Calculated properties

We ran RPBE//rev-vdW-DF2 on the elementary step Ir(CF$_3$C(O)CC(CF$_3$)O)(ads) → Ir(ads) + CF$_3$C(O)CC(CF$_3$)O(ads) on the Ir(211) surface (remark: this method puts whole depositions too far uphill) and found that its reaction energy for separately adsorbed reactants and products is -0.23 eV.
When bis(tert-butylimido)bis(dimethylamido)molybdenum adsorbed on a full inhibitor layer of butylphosphonic acid (bound by BuPO3H2 → PC4H10O3* + ½ H2; 5.4 per nm²) on clean W(110) (surface cell area 1.48 nm²) is calculated with r2SCAN+rVV10 (remark: not checked against measurements; the reference layer relaxed to a lower form), the E$_{ads}$ of the molecule (negative = bound) is -0.72 eV.
When off-center C on the Al site in ZrAl (Cmcm) is calculated with r2SCAN (remark: not checked against measurements), the ΔE$_f$ relative to the most stable C site (Zr-rich limit set by E$_f$ = 0 for a native defect) is 1.56 eV, the ΔE$_f$ relative to the most stable C site (Al-rich limit set by E$_f$ = 0 for a native defect) is 2.90 eV and the formation energy relative to the most stable C site, at the midpoint of the chemical potential range is 2.23 eV.
We ran r2SCAN on O vacancy in the vicinity of the a-InGaZnO$_4$/a-SiO$_2$ interface (model no. 2) (1.8 Å into the amorphous SiO2 from interface 1, total charge 0, reaction: Si-Si + H2O → Si-OH + H-Si) (remark: one path at one site in one model; the bonds that change differ from those named; may include a change elsewhere in the stack; more than one step, with one saddle converged; only H's modes are counted, with one too many at the saddle; not checked against measurements) and found that its zero-point vibrational energy (ZPVE) correction to the forward barrier height, with H is -0.038 eV, its zero-point energy correction to the forward activation energy, with deuterium is -0.027 eV, its ZPE correction to the reverse activation energy (H) is 0.027 eV, its zero-point energy correction to the reverse barrier for deuterium is 0.019 eV, its reaction ZPE change, products minus reactants, with ¹H is -0.065 eV and its zero-point energy contribution to ΔE of reaction, with deuterium is -0.046 eV.
We ran r2SCAN ΔSCF on r2SCAN+rVV10 geometries on a Cl atom (bonded to Mo; one of 4 alike) of intact adsorbed MoOCl4 on α-cristobalite SiO$_2$(101) surface with 4.9 single silanol groups per nm² (surface coverage 0.61 nm⁻²) (remark: not checked against measurements) and found that its chemical shift ΔE$_b$ of the chlorine 2p3/2 binding energy relative to chlorine bonded to molybdenum in MoOCl$_4$ vapour is -1.05 eV, its ΔBE_initial(Cl 2p3/2) vs. Cl bonded to Mo in MoOCl$_4$(g) is -0.35 eV and its Cl 2p3/2 final-state shift (screening part only) vs. Mo-bonded Cl in MoOCl$_4$(g) is -0.70 eV.
We ran ωB97X-D3(BJ) on the gas-phase addition Nb((CH3)3CN)(N(CH3)2)3 + HCl → Nb((CH3)3CNH)(N(CH3)2)3Cl and found that its Hirshfeld partial charge on Nb in the reaction product is 0.82 e.
We ran HSE06 on a substitutional rhodium impurity (RhSi) in Si (most stable geometry for each charge state) (remark: the spin is unsure) and found that its ΔV$_{rel}$ (q = -1, E$_F$ = E$_V$) is -5.8 Å^3, its relaxation volume for q = -1, E$_F$ at the CBM is -3.0 Å^3, its lowest (most negative or least positive) strain derivative of the formation energy among defect orientations, (001) biaxial tension, charge state -1, Fermi level at the valence band maximum is -39 meV/%, its maximum dE_f/dε over defect orientations for biaxial tensile strain in the (001) plane, q = -1, E$_F$ at the VBM is 86 meV/%, its strain derivative of the defect formation energy for uniaxial stress along [110] (tensile strain positive), charge state -1, E$_F$ at the VBM, minimum over defect orientations is -111 meV/% and its strain coefficient of the formation energy (tension positive) for uniaxial loading along [110] with free lateral relaxation, most positive over orientations, charge -1, Fermi level at E$_V$ is 75 meV/%.
We ran HSE06 ΔSCF on r2SCAN+rVV10 geometries on a Hf atom (in Cl3Hf; bonded to 3 Cl, and to 2 N and Ga of the surface) of the adsorbed product of the step HfCl4 → HfCl3* + Cl* on bare GaN(10$\bar{1}$0) surface (surface coverage 1.01 nm⁻²) (remark: not checked against measurements; the product may have lower forms; less sure, as electrons probably drifted into a level that the hole pulls down; less sure for a transition metal in a compound) and found that its Hf 4f7/2 binding energy shift relative to Hf bonded to 4 Cl in gas-phase HfCl$_4$ is -2.21 eV.
We ran rev-vdW-DF2//r2SCAN+rVV10 on the reaction O-H* + HfCp(NMe2)3 → O-Hf(C5H5)(NMe2)2* + HNMe2 (HfCp(NMe2)3 = (cyclopentadienyl)tris(dimethylamido)hafnium) at a full inhibitor layer of benzenethiol (bound by PhSH + OH* → C6H5S* + H2O; 4.2 per nm²) on amorphous HfO$_2$ with 6.7 OH/nm² (surface cell area 1.19 nm²) (remark: not checked against measurements; a surface atom is drawn up, over an unknown barrier; one patch of a glass that a learned potential made; the separated products may be too high) and found that its overall reaction energy, separated reactants to separated products is 0.72 eV.
We ran r2SCAN+rVV10 on tetragonal (P42/nmc) Hf0.5Zr0.5O2 with Y on 6.25% of the cation sites and compensating vacancies on 1.56% of the O sites (clamped to the polar phase's (001) plane at 0% biaxial strain, in its own lowest orientation, one quasi-random Hf15Zr15Y2O63 cell) (remark: the tetragonal cell is distorted, and is tetragonal only on average) and found that its cell volume per cation is 33.87 Å^3 and its (σ$_{xx}$ + σ$_{yy}$)/2 with z along the plane normal, tensile positive is 1.2 GPa.
When the gas-phase reaction Sc(OMe)3 → ScH(OMe)2 + HCHO is calculated with transition-state theory on r2SCAN-D4//PBE0-D3(BJ) (remark: not checked against measurements; the saddle lies below the separated products), the log10(k∞/s⁻¹) at 200 °C is -12.9, the log10(k∞/s⁻¹) at 300 °C is -7.5 and the log10(k∞/s⁻¹) at 400 °C is -3.7.
When the reactant adduct in the vapor-phase ligand-exchange step CuI + SiH$_2$Cl$_2$ → CuCl + SiH$_2$ClI (singlet state) is calculated with ωB97X-D3(BJ), the scissile Cu–I bond distance is 2.37 angstrom, the Mayer bond order of the Cu–I bond broken in the reaction is 1.03, the scissile Si–Cl bond distance is 2.11 angstrom, the Mayer bond order of the Si–Cl bond broken in the reaction is 0.92, the distance between the Cu and Cl atoms that become bonded in the reaction is 2.24 angstrom and the Mayer bond order (MBO) of the Cu–Cl bond created during the reaction is 0.48.
We ran ωB97M-V/C-PCM//B3LYP-D4 on the aqueous cleavage of the B-N bond of B(NH2)(OH)-NHB(NH2)2 (a cluster model of boron nitride) by acid hydrolysis with H3O⁺ (with 3 extra explicit water molecules and 1 M etchant, via an associative route) (remark: this method missed its lab check; probably overstates the barrier, as another protonated group would leave first) and found that its largest free energy barrier at 25 °C measured from the reactants or any preceding minimum is 54.3 kJ mol⁻¹ and its log10 of the per-bond transition state theory rate in s⁻¹ at 25 °C in 1 M etchant is 3.3.
We ran PBE0-D3(BJ) on the gas-phase reaction Hf(NMe2)4 → HfH(NMe2)3 + MeN=CH2 (remark: not checked against measurements; the saddle lies below the separated products) and found that its one-step enthalpic barrier at 298 K is 180.9 kJ mol⁻¹ and its ΔS‡ (298 K, 1 bar), one step is -18 J/(mol K).
When the reaction SiH2Cl2(g) → SiH2Cl* + Cl* (dissociative adsorption; SiH2Cl goes to the As atom and Cl to the Si atom) at the two atoms of one dimer (bare Si and bare As) on otherwise H-terminated Si(001)-(2×1) (2.36 nm² supercell) is calculated with rev-vdW-DF2//r2SCAN+rVV10 (remark: not checked against measurements), the adsorption energy prior to reaction, negative for binding is -0.30 eV and the overall reaction energy, from the separated reactants to the product is -0.37 eV.
When the reaction Mn* + Hacac(g) → Mn(acac)* + H* (on O) at a top Mn atom (originally bonded to 5 O) on bare MnO(100) surface (1.35 nm² supercell) is calculated with rev-vdW-DF2//r2SCAN+rVV10 (remark: not checked against measurements), the ΔE of ligand uptake is -1.25 eV.